DFT results

Crystal & Case & Functional & Remark & Result \\
\hline
MeOH adsorbed on bare α-quartz SiO2(0001), closed by siloxane bridges & coverage 0.70 per nm², intact & r²SCAN+rVV10 & not checked against measurements & adsorption energy (negative if bound) -0.28 eV \\
GeH4 on H-terminated Si(111), all top-layer Si dangling bonds capped by H & coverage 0.87 per nm², intact & RPBE-D3//r²SCAN+rVV10 & not checked against measurements & adsorption energy (negative if bound) -0.15 eV \\
NH3 adsorbed on the amorphous Al2O3 surface carrying 7.2 OH per square nanometre & coverage 0.90 per nm², intact & RPBE-D3//r²SCAN+rVV10 & not checked against measurements; one small patch, and a learned potential made the glass; the surface is metastable, as it has a lower form & adsorption energy (negative if bound) -1.10 eV \\
atomic O adsorbate on a bare amorphous HfO2 slab & coverage 0.84 per nm² & rev-vdW-DF2//r²SCAN+rVV10 & not checked against measurements; one small patch, and a learned potential made the glass & adsorption energy (negative if bound) -3.08 eV; adsorption energy (against half a free O2 molecule) 0.01 eV \\